formula; symmetry; case; functional; remark; result
Hf2TiS6; P-3m1; +1.6% biaxial strain in the (0001) plane, other dimensions held; PBE+D3(BJ); -; "hole mass (harmonic mean over directions) 0.640 m_e; energy relative to the unstrained cell 5.115 meV/atom; mean in-plane stress, positive in tension 2.612 GPa"
Ba2TiSnO6; Amm2; +2.4% uniaxial strain along [100]; PBEsol; doubtful; hole mass (harmonic mean over directions) 1.099 m_e
GeBiSbTe4; -; atomically thin sheet, ΔL/L0 = +4% along the in-plane direction orthogonal to a shortest lattice vector, other dimensions clamped; PBE; -; "hole mass (harmonic mean over directions) 0.542 m_e; energy relative to the unstrained cell 8.939 meV/atom; uniaxial stress, positive in tension 3.123 N/m"
monoclinic Ge5SiN8; Pm, no. 6; -; PBE; doubtful; hole mass (harmonic mean over directions) 8.594 m_e
monoclinic gallium aluminum nitride (GaAlN2); Cm, no. 8; uniaxially strained by +1% along [010], zero transverse strain; PBEsol; -; "hole mass (harmonic mean over directions) 0.597 m_e; energy relative to the unstrained cell 1.152 meV/atom; uniaxial stress, positive in tension 3.556 GPa"
argutite (germanium dioxide); -; -2% (001) biaxial strain; PBE; -; "hole mass (harmonic mean over directions) 1.266 m_e; energy relative to the unstrained cell 8.626 meV/atom; mean in-plane stress, positive in tension -6.989 GPa"
Ca2WTeO8; I-4; -1% biaxial strain in the (100) plane; PBEsol; doubtful; hole mass (harmonic mean over directions) 3.255 m_e
rhombohedral Ge5Si9; R3m, no. 160; -; PBE; -; hole mass (harmonic mean over directions) 0.150 m_e
InAlO3; R-3c; -; PBEsol; -; hole mass (harmonic mean over directions) 1.959 m_e
tetragonal magnesium zinc oxide (MgZn4O5); I-4m2, no. 119; at 5 GPa; r2SCAN; -; hole mass (harmonic mean over directions) 0.799 m_e
cubic thallium lead bromide (TlPbBr3); Pm-3m, no. 221; -; r2SCAN; -; "hole mass (harmonic mean over directions) 0.161 m_e; shear modulus (Hill average) 7.74 GPa; Young's modulus (Hill average) 20.88 GPa; elastic constant C11 55.64 GPa; elastic constant C12 6.74 GPa"
gamma-silicon nitride; Fd-3m, no. 227; at 4 GPa; PBE; doubtful; hole mass (harmonic mean over directions) 0.770 m_e
HgBr; I4/mmm; +1.6% uniaxial strain along [100], other dimensions held; r²SCAN+D3(BJ); doubtful; hole mass (harmonic mean over directions) 0.760 m_e
Ta2O5; Cmmm; +1.5% biaxial strain in the (001) plane; PBE; -; "hole mass (harmonic mean over directions) 2.264 m_e; energy relative to the unstrained cell 10.06 meV/atom; mean in-plane stress, positive in tension 7.667 GPa"
copper(I) bromide; -; atomically thin sheet, constrained to the CuI lattice; GFN1-xTB (tight binding); -; hole mass (harmonic mean over directions) 7.378 m_e
KGeI3; R3m; on the lattice of TlGeI3; LDA; -; hole mass (harmonic mean over directions) 0.109 m_e
cubic cesium cadmium lead bromide (Cs2CdPbBr6); Fm-3m, no. 225; -2% (001) biaxial strain; PBE; -; hole mass (harmonic mean over directions) 0.469 m_e
rhombohedral gallium aluminum phosphide (GaAlP2); R3m, no. 160; under uniaxial strain of +3% in the [1-100] direction; PBE; -; "hole mass (harmonic mean over directions) 0.266 m_e; energy relative to the unstrained cell 7.261 meV/atom; uniaxial stress, positive in tension 3.777 GPa"
trigonal lanthanum scandate; P3m1, no. 156; -; LDA; -; hole mass (harmonic mean over directions) 1.896 m_e
KPbCl3; Pm-3m; -; optB88-vdW; -; "hole mass (harmonic mean over directions) 0.206 m_e; shear modulus (Hill average) 8.77 GPa; Young's modulus (Hill average) 23.55 GPa; elastic constant C11 61.33 GPa; elastic constant C12 6.91 GPa"
alpha-arsenic monosulfide; -; shear strain of +1.8% between the [010] and [001] directions; r²SCAN+D3(BJ); -; "hole mass (harmonic mean over directions) 1.177 m_e; energy relative to the unstrained cell 0.339 meV/atom; shear stress 0.233 GPa"
trigonal cadmium scandium tin oxide (CdSc2SnO6); P-3m1, no. 164; -; rev-vdW-DF2; doubtful: the gap is so narrow that the bands may be inverted; hole mass (harmonic mean over directions) 1.976 m_e
orthorhombic aluminum tantalate; Pbcn, no. 60; +0.5% (001) biaxial strain; PBEsol; -; "hole mass (harmonic mean over directions) 1.465 m_e; energy relative to the unstrained cell 0.567 meV/atom; mean in-plane stress, positive in tension 2.123 GPa"
PbCaTi2O6; Pmm2; -; r2SCAN; doubtful; hole mass (harmonic mean over directions) 1.387 m_e